Simulation summary

TiWSn2 (P-3m1) by r2SCAN meta-GGA => magnetization M 0.07 μB per atom
Ba8Mn3Os4WO24(0001) surface (R-3m, No. 166) by r²SCAN+U => specific surface energy 1.26 J/m^2